{"compound": "amorphous Al2O3 with 7.2 OH per nm²", "system": "reaction O-H* + HBpin → O-B(pin)* + H2 (HBpin = pinacolborane), 1.11 nm² cell, gas at 10 Pa", "method": "transition-state theory on HSE06-D3(BJ)//r2SCAN+rVV10", "remark": "r2SCAN+rVV10 missed its lab check on sticking probabilities; a higher saddle may lie on the way; includes a surface proton's move; one patch of a glass that a learned potential made; other bonds change too; the slab has a lower form", "activation energy of the reaction from the adsorbed state, from the local Arrhenius slope at 250 °C [eV]": 0.79, "lg(k/s⁻¹) for the reaction starting from the adsorbed state, 250 °C": 5.0}
{"compound": "a-Si3N4 with 4.3 NH2/nm² and 4.3 NH/nm²", "system": "reaction N-H* + TiCl4 → N-TiCl3* + HCl at a full inhibitor layer of acetic acid (bound by AcOH + NH2* → C2H3O2* + NH3; 4.3 per nm²), 1.16 nm² periodic slab, gas held at 10 Pa", "method": "transition-state theory on HSE06-D3(BJ)//r2SCAN+rVV10", "remark": "not checked against measurements; its edge-sharing tetrahedra may be unusually reactive; one patch of a glass that a learned potential made; the slab has a lower form; with estimated vibrations", "activation energy of the reaction from the adsorbed state, from the local Arrhenius slope at 250 °C [eV]": 1.36, "lg(k/s⁻¹) for the reaction starting from the adsorbed state, 250 °C": 0.0, "log10 kr (reverse reaction, kr in s⁻¹) at 250 °C": 8.5, "log10 of the reactive sticking probability at 250 °C": -6.3}
{"compound": "a-SiO2 in the dried state (surface concentration of free OH: 1.4/nm²) with Si sites that are strained and exposed", "system": "reaction O-H* + GeCl4 → O-GeCl3* + HCl, 1.45 nm² periodic slab, gas held at 10 Pa", "method": "transition-state theory on HSE06-D3(BJ)//r2SCAN+rVV10", "remark": "r2SCAN+rVV10 missed its lab check on sticking probabilities; one patch of a glass that a learned potential made; the slab has a lower form", "activation energy of the reaction from the adsorbed state, from the local Arrhenius slope at 250 °C [eV]": 1.09, "lg(k/s⁻¹) for the reaction starting from the adsorbed state, 250 °C": 1.0, "log10 kr (reverse reaction, kr in s⁻¹) at 250 °C": 2.2, "log10 of the reactive sticking probability at 250 °C": -9.2}
{"compound": "amorphous HfO2 with 6.7 OH per nm²", "system": "reaction [C5H9O2]* + HfCp(NMe2)3 → NMe2* + [C5H9O2]Hf(C5H5)(NMe2)2* (HfCp(NMe2)3 = (cyclopentadienyl)tris(dimethylamido)hafnium) at a full inhibitor layer of pivalic acid (bound by tBuCOOH + OH* → C5H9O2* + H2O; 3.3 per nm²), less one molecule per cell,, 1.19 nm² cell, gas at 10 Pa", "method": "transition-state theory on optB88-vdW//r2SCAN+rVV10", "remark": "not checked against measurements; an unconfirmed saddle; one patch of a glass that a learned potential made; with estimated vibrations", "activation energy of the reaction from the adsorbed state, from the local Arrhenius slope at 250 °C [eV]": 2.05, "lg(k/s⁻¹) for the reaction starting from the adsorbed state, 250 °C": -10.2, "log10 of the reactive sticking probability at 250 °C": -16.9}
{"compound": "pristine W(110)", "system": "reaction [C2H3O2]* + MoF6 → F* + [C2H3O2]MoF5* at a full inhibitor layer of acetic acid (bound by AcOH → C2H3O2* + ½ H2; 7.4 per nm²), 1.48 nm² periodic slab, gas held at 10 Pa", "method": "transition-state theory on optB88-vdW//r2SCAN+rVV10", "remark": "not checked against measurements; each molecule is taken to wait as the bound ion; the adsorbed precursor is ionized, so this holds only at about one per cell; with estimated vibrations", "activation energy of the reaction from the adsorbed state, from the local Arrhenius slope at 400 °C [eV]": 3.45, "lg(k/s⁻¹) for the reaction starting from the adsorbed state, 400 °C": -13.8}
{"compound": "pristine Mo(110)", "system": "reaction Ru(tmm)(CO)3 → Ru(tmm)(CO)2* + CO* (Ru(tmm)(CO)3 = tricarbonyl(trimethylenemethane)ruthenium) at a full inhibitor layer of acetylacetone (enol) (bound by Hacac → C5H7O2* + ½ H2; 3.3 per nm²), 1.54 nm² periodic slab, gas held at 10 Pa", "method": "transition-state theory on optB88-vdW//r2SCAN+rVV10", "remark": "not checked against measurements; a higher saddle may lie on the way; an unconfirmed saddle; with estimated vibrations", "activation energy of the reaction from the adsorbed state, from the local Arrhenius slope at 250 °C [eV]": 2.78, "lg(k/s⁻¹) for the reaction starting from the adsorbed state, 250 °C": -16.0, "log10 kr (reverse reaction, kr in s⁻¹) at 250 °C": -7.0, "log10 of the reactive sticking probability at 250 °C": -28.3}
{"compound": "pristine Co(0001)", "system": "reaction MoF6 → MoF5* + F*, 0.84 nm² periodic slab, gas held at 10 Pa", "method": "transition-state theory on optB88-vdW//r2SCAN+rVV10", "remark": "r2SCAN+rVV10 missed its lab check on sticking probabilities", "activation energy of the reaction from the adsorbed state, from the local Arrhenius slope at 250 °C [eV]": 0.71, "lg(k/s⁻¹) for the reaction starting from the adsorbed state, 250 °C": 5.5, "log10(r_fwd / s⁻¹) per site at 250 °C, reverse reaction neglected": 4.2}
{"compound": "clean (100)-oriented TiN surface", "system": "reaction Mo(MeCp)(CO)2(NO) → O* + C8H7MoNO2* (Mo(MeCp)(CO)2(NO) = dicarbonyl(methylcyclopentadienyl)(nitrosyl)molybdenum) at a full inhibitor layer of acetylacetone (enol) (bound by Hacac → C5H7O2* + ½ H2; 3.4 per nm²), less one molecule per cell,, 1.78 nm² periodic slab, gas held at 10 Pa", "method": "transition-state theory on optB88-vdW//r2SCAN+rVV10", "remark": "not checked against measurements; from a constrained structure, not a true saddle; the rate leaves out the wait in a deeper state, so may be far too fast; the top may be a constrained point on the way into the layer; with estimated vibrations", "activation energy of the reaction from the adsorbed state, from the local Arrhenius slope at 250 °C [eV]": 0.67, "lg(k/s⁻¹) for the reaction starting from the adsorbed state, 250 °C": 4.7, "log10 kr (reverse reaction, kr in s⁻¹) at 250 °C": -13.0, "log10 of the reactive sticking probability at 250 °C": -7.5}